Computed values

Calculations on the reaction [C4H9S]* + Hf(NO3)4 → NO3* + [C4H9S]Hf(NO3)3 at a full inhibitor layer of butanethiol (bound by BuSH → C4H9S* + ½ H2; 5.7 per nm²) on Ru(0001) (clean surface) (surface cell area 1.57 nm², p = 10 Pa) with transition-state theory on r2SCAN+rVV10 (remark: not checked against measurements; from a constrained structure, not a true saddle; the adsorbed precursor is ionized, so this holds only at about one per cell; with estimated vibrations) yield a log10 of the prefactor of the reaction from the adsorbed state in s⁻¹ at 250 °C of 12.0 and a common logarithm of the forward reaction rate coefficient (per second, from the adsorbed state) at 250 °C of -25.5.
With transition-state theory on r2SCAN+rVV10, we obtain for the reaction N-H* + WCl5 → N-WCl4* + HCl at a full inhibitor layer of acetic acid (bound by AcOH + NH2* → C2H3O2* + NH3; 4.3 per nm²) on amorphous Si3N4 with 4.3 NH2 and 4.3 NH per nm² (1.16 nm² cell, gas at 10 Pa) (remark: not checked against measurements; its edge-sharing tetrahedra may be unusually reactive; one patch of a glass that a learned potential made; the slab has a lower form; with estimated vibrations) a log10 of the prefactor of the reaction from the adsorbed state in s⁻¹ at 400 °C of 11.8 and a common logarithm of the forward reaction rate coefficient (per second, from the adsorbed state) at 400 °C of -0.7.
Calculations on the reaction [C2H3O2]* + MoO2Cl2 → Cl* + [C2H3O2]MoO2Cl* at a full inhibitor layer of acetic acid (bound by AcOH → C2H3O2* + ½ H2; 7.4 per nm²) on W(110) (clean surface) (surface cell area 1.48 nm², p = 10 Pa) with transition-state theory on r2SCAN+rVV10 (remark: not checked against measurements; an unconfirmed saddle; the adsorbed precursor is ionized, so this holds only at about one per cell; with estimated vibrations) yield a log10 of the prefactor of the reaction from the adsorbed state in s⁻¹ at 400 °C of 11.6 and a common logarithm of the forward reaction rate coefficient (per second, from the adsorbed state) at 400 °C of -3.6.
With transition-state theory on r2SCAN+rVV10, we obtain for the reaction O-H* + RuO4 → O-RuO3(OH)* at a full inhibitor layer of butylphosphonic acid (bound by BuPO3H2 + OH* → PC4H10O3* + H2O; 3.4 per nm²), less one molecule per cell, on amorphous SiO2 with 4.1 OH per nm² (1.45 nm² cell, gas at 10 Pa) (remark: not checked against measurements; an unconfirmed saddle; one patch of a glass that a learned potential made; the slab has a lower form; with estimated vibrations) a log10 of the prefactor of the reaction from the adsorbed state in s⁻¹ at 250 °C of 11.2 and a common logarithm of the forward reaction rate coefficient (per second, from the adsorbed state) at 250 °C of -1.5.
With transition-state theory on r2SCAN+rVV10, we obtain for the reaction iPrOH → C3H7O* + H* (by C-H scission, with the H going to the surface's N; iPrOH = isopropanol) on bare (100) face of TiN (surface cell area 1.16 nm², p = 10 Pa) (remark: this method missed its lab check on sticking probabilities; its electronic state is in doubt; with estimated vibrations) a log10 of the prefactor of the reaction from the adsorbed state in s⁻¹ at 250 °C of 12.8 and a common logarithm of the forward reaction rate coefficient (per second, from the adsorbed state) at 250 °C of 2.2.
With transition-state theory on r2SCAN+rVV10, we obtain for the reaction Ru(EtCp)2 → Ru(EtCp)* + EtCp* (Ru(EtCp)2 = bis(ethylcyclopentadienyl)ruthenium) at a full inhibitor layer of methanesulfonic acid (bound by MeSO3H → CH3SO3* + ½ H2; 5.4 per nm²), less one molecule per cell, on Cu(111) (clean surface) (surface cell area 1.48 nm², p = 10 Pa) (remark: not checked against measurements; a surface atom is drawn up, over an unknown barrier; from a constrained structure, not a true saddle; the inhibitors move aside, over an unknown barrier; the reference layer relaxed to a lower form; with estimated vibrations) a log10 of the prefactor of the reaction from the adsorbed state in s⁻¹ at 250 °C of 13.9 and a common logarithm of the forward reaction rate coefficient (per second, from the adsorbed state) at 250 °C of -14.9.
Calculations on the reaction Si-H* + Ru(tmm)(CO)3 → Si-Ru(CO)3(tmm·H)* (Ru(tmm)(CO)3 = tricarbonyl(trimethylenemethane)ruthenium) at a full inhibitor layer of butylphosphonic acid (bound by BuPO3H2 + H* → PC4H10O3* + H2; 5.1 per nm²), less one molecule per cell, on Si(100)-(2×1) with H-Si-Si-H surface dimers (one H per dimer atom) (surface cell area 1.18 nm², p = 10 Pa) with transition-state theory on r2SCAN+rVV10 (remark: not checked against measurements; a surface atom is drawn up, over an unknown barrier; from a constrained structure, not a true saddle; other bonds change too; with estimated vibrations) yield a log10 of the prefactor of the reaction from the adsorbed state in s⁻¹ at 250 °C of 14.4 and a common logarithm of the forward reaction rate coefficient (per second, from the adsorbed state) at 250 °C of -44.5.
Calculations on the reaction O-[C3H9Si]* + HfCp(NMe2)3 → O-Hf(C5H5)(NMe2)2* + [C3H9Si]NMe2 (HfCp(NMe2)3 = (cyclopentadienyl)tris(dimethylamido)hafnium) at a full inhibitor layer of (dimethylamino)trimethylsilane (bound by SiMe3(NMe2) + H* → SiC3H9* + C2H7N; 2.5 per nm²), less one molecule per cell, on amorphous HfO2 with 6.7 OH/nm² (surface cell area 1.19 nm², p = 10 Pa) with transition-state theory on r2SCAN+rVV10 (remark: not checked against measurements; from a constrained structure, not a true saddle; one patch of a glass that a learned potential made; the true top may be higher; with estimated vibrations) yield a log10 of the prefactor of the reaction from the adsorbed state in s⁻¹ at 250 °C of 10.3 and a common logarithm of the forward reaction rate coefficient (per second, from the adsorbed state) at 250 °C of -7.6.
Calculations on the reaction MoCl5 → MoCl4* + Cl* at a full inhibitor layer of butanethiol (bound by BuSH + OH* → C4H9S* + H2O; 3.1 per nm²), less one molecule per cell, on amorphous Ta2O5 with 4.7 OH/nm² (surface cell area 1.27 nm², p = 10 Pa) with transition-state theory on r2SCAN+rVV10 (remark: not checked against measurements; from a constrained structure, not a true saddle; one patch of a glass that a learned potential made; the constraint may raise the top; the slab has a lower form; the top lies beyond the product, and no barrier on the way was located; with estimated vibrations) yield a log10 of the prefactor of the reaction from the adsorbed state in s⁻¹ at 400 °C of 13.5.
With transition-state theory on r2SCAN+rVV10, we obtain for the reaction [C5H7O2]* + MoCl5 → Cl* + [C5H7O2]MoCl4* at a full inhibitor layer of acetylacetone (enol) (bound by Hacac → C5H7O2* + ½ H2; 2.7 per nm²) on Co(0001) (clean surface) (surface cell area 1.47 nm², p = 10 Pa) (remark: not checked against measurements; each molecule is taken to wait as the bound ion; from a constrained structure, not a true saddle; the adsorbed precursor is ionized, so this holds only at about one per cell; the rate leaves out the wait in a deeper state, so may be far too fast; the top may be a constrained point on the way into the layer; with estimated vibrations) a log10 of the prefactor of the reaction from the adsorbed state in s⁻¹ at 400 °C of 12.5 and a common logarithm of the forward reaction rate coefficient (per second, from the adsorbed state) at 400 °C of -0.1.
Calculations on the reaction MoCl5 → MoCl4* + Cl* at a full inhibitor layer of aniline (bound by aniline + OH* → C6H6N* + H2O; 2.7 per nm²), less one molecule per cell, on amorphous TiO2 with 4.1 OH per nm² (1.46 nm² cell, gas at 10 Pa) with transition-state theory on r2SCAN+rVV10 (remark: not checked against measurements; one patch of a glass that a learned potential made; with estimated vibrations) yield a log10 of the prefactor of the reaction from the adsorbed state in s⁻¹ at 400 °C of 13.2 and a common logarithm of the forward reaction rate coefficient (per second, from the adsorbed state) at 400 °C of 4.5.
With transition-state theory on r2SCAN+rVV10, we obtain for the reaction Hf(NMe2)4 → C8H23HfN4* + H* (by C-H scission; Hf(NMe2)4 = tetrakis(dimethylamido)hafnium) at a full inhibitor layer of butylphosphonic acid (bound by BuPO3H2 → PC4H10O3* + H*; 3.8 per nm²), less one molecule per cell, on clean (001) surface of C54-type TiSi2 (surface cell area 1.57 nm², p = 10 Pa) (remark: not checked against measurements; the slab has a lower form; with estimated vibrations) a log10 of the prefactor of the reaction from the adsorbed state in s⁻¹ at 250 °C of 8.1 and a common logarithm of the forward reaction rate coefficient (per second, from the adsorbed state) at 250 °C of -0.5.